Computed values

Q: What does r2SCAN give for a neutral S vacancy (next to 1 Ag, 2 In and 1 Mg) in Mg2AgInS4 [Cm] (32-atom cell)?
A: The mean outward shift of the defect site's first shell of neighbours is 0.223 Å and the largest shift of a host atom is 1.226 Å.

Task: estimate the PBEsol result for the neutral chromium vacancy (VCr) in MnCr<sub>2</sub>S<sub>4</sub> [P-1] (28-atom cell).
Answer: mean outward shift of the defect site's first shell of neighbours 0.037 Å and largest shift of a host atom 0.161 Å

Task: estimate the r2SCAN result for a neutral Zn vacancy (site 2 of 6) in Zn6S5Se [Pm] (24-atom cell).
Answer: mean outward shift of the defect site's first shell of neighbours -0.044 Å and largest shift of a host atom 0.136 Å

Task: estimate the r2SCAN result for the neutral palladium vacancy (VPd) (site 2 of 5) in NbPd<sub>14</sub>Al [P4/mmm] (32-atom cell).
Answer: mean outward shift of the defect site's first shell of neighbours -0.019 Å and largest shift of a host atom 0.032 Å

Q: What does r2SCAN give for a neutral Y-on-In antisite in YScInAl [P4mm] (32-atom cell)?
A: The mean outward shift of the defect site's first shell of neighbours is -0.024 Å and the largest shift of a host atom is 0.214 Å.

Task: estimate the r2SCAN result for a neutral germanium-on-silicon antisite defect (GeSi) (site 2 of 3) in ordered Sn<sub>0.375</sub>Ge<sub>0.4375</sub>Si<sub>0.1875</sub> [Pm] (32-atom cell).
Answer: mean outward shift of the defect site's first shell of neighbours 0.042 Å and largest shift of a host atom 0.053 Å

Q: What does r2SCAN give for the neutral arsenic vacancy (VAs) (site 6 of 6) in In<sub>6</sub>GaPAs<sub>6</sub> [Imm2] (28-atom cell)?
A: The mean outward shift of the defect site's first shell of neighbours is -0.179 Å and the largest shift of a host atom is 0.974 Å.

Task: estimate the r2SCAN result for a neutral rubidium antisite on the potassium site in K2RbH2F [I4/mmm, #139] (30-atom cell).
Answer: mean outward shift of the defect site's first shell of neighbours 0.071 Å and largest shift of a host atom 0.083 Å

Q: What does r2SCAN give for the neutral phosphorus vacancy (VP) in BiP [P2/m] (32-atom cell) (remark: doubtful: the result may have an error that comes from the set-up or the analysis)?
A: The mean outward shift of the defect site's first shell of neighbours is -0.626 Å.

Q: What does r2SCAN give for the neutral gold vacancy (VAu) in La<sub>2</sub>AuSb<sub>4</sub> [P-4m2] (28-atom cell)?
A: The mean outward shift of the defect site's first shell of neighbours is -0.447 Å and the largest shift of a host atom is 0.487 Å.

Q: What does r2SCAN give for the neutral bromine vacancy (VBr) (2-fold site) in K<sub>2</sub>RuBr<sub>6</sub> [C2/m] (36-atom cell)?
A: The mean outward shift of the defect site's first shell of neighbours is 0.229 Å and the largest shift of a host atom is 0.325 Å.

Q: What does r2SCAN give for the neutral tin vacancy (Vac<sub>Sn</sub>) (12-fold site) in ZrV<sub>6</sub>Sn<sub>4</sub> [C2/m] (33-atom cell)?
A: The mean outward shift of the defect site's first shell of neighbours is -0.002 Å and the largest shift of a host atom is 0.174 Å.

Q: What does r2SCAN give for the neutral oxygen vacancy (VO) (next to 2 Ca and 4 Mg) in Ca<sub>3</sub>MgO<sub>4</sub> [P4/mmm] (32-atom cell)?
A: The mean outward shift of the defect site's first shell of neighbours is 0.042 Å and the largest shift of a host atom is 0.086 Å.

Q: What does r2SCAN give for a neutral Hg vacancy in Be2CdHgTe4 [I-4] (40-atom cell)?
A: The mean outward shift of the defect site's first shell of neighbours is -0.187 Å and the largest shift of a host atom is 0.209 Å.

Task: estimate the r2SCAN result for a neutral Ga-on-Zn antisite (site 1 of 3) in Ba2Zn4Ga3Ge [C222] (30-atom cell).
Answer: mean outward shift of the defect site's first shell of neighbours 0.019 Å and largest shift of a host atom 0.047 Å

Q: What does r2SCAN give for the neutral silver vacancy (VAg) (site 5 of 7) in ordered Ag<sub>7</sub>Sn<sub>0.5</sub>Ge<sub>0.5</sub> [Amm2] (32-atom cell)?
A: The mean outward shift of the defect site's first shell of neighbours is -0.034 Å and the largest shift of a host atom is 0.059 Å.

Q: What does r2SCAN give for a neutral Sr vacancy (14-fold site) in Sr5Ga2Sb [Fmmm] (32-atom cell)?
A: The mean outward shift of the defect site's first shell of neighbours is -0.070 Å and the largest shift of a host atom is 0.268 Å.

Q: What does HSE06 give for the neutral oxygen vacancy (VO) (next to 1 Cd, 1 Mg and 2 Sn) in Mg<sub>3</sub>CdSn<sub>2</sub>O<sub>8</sub> [Imm2] (28-atom cell)?
A: The mean outward shift of the defect site's first shell of neighbours is -0.099 Å and the largest shift of a host atom is 0.438 Å.

Task: estimate the r2SCAN result for the neutral silicon vacancy (VSi) (site 5 of 7) in Ge<sub>2</sub>Si<sub>7</sub>C [R3m] (30-atom cell).
Answer: mean outward shift of the defect site's first shell of neighbours -0.600 Å and largest shift of a host atom 2.270 Å

Task: estimate the r2SCAN result for the neutral copper vacancy (VCu) (site 1 of 4) in Cu<sub>9</sub>ZnGa<sub>2</sub> [P4/mmm] (48-atom cell).
Answer: mean outward shift of the defect site's first shell of neighbours -0.024 Å and largest shift of a host atom 0.072 Å

Q: What does r2SCAN give for the neutral silicon vacancy (Vac<sub>Si</sub>) (site 1 of 6) in VMoPt<sub>4</sub>Si<sub>6</sub> [Pm] (24-atom cell)?
A: The mean outward shift of the defect site's first shell of neighbours is -0.010 Å and the largest shift of a host atom is 0.272 Å.

Q: What does r2SCAN give for a neutral Mg-on-Zn antisite in MgCdZn2O4 [P-42m] (32-atom cell)?
A: The mean outward shift of the defect site's first shell of neighbours is -0.009 Å and the largest shift of a host atom is 0.015 Å.

Task: estimate the r2SCAN result for a neutral Y vacancy in YInSe2 [R3m] (28-atom cell).
Answer: mean outward shift of the defect site's first shell of neighbours -0.032 Å and largest shift of a host atom 3.570 Å

Q: What does r2SCAN give for the neutral nickel vacancy (Vac<sub>Ni</sub>) (next to 4 Ni, 6 Pt and 2 V) in VPt<sub>5</sub>Ni<sub>6</sub> [Immm] (36-atom cell)?
A: The mean outward shift of the defect site's first shell of neighbours is -0.034 Å and the largest shift of a host atom is 0.096 Å.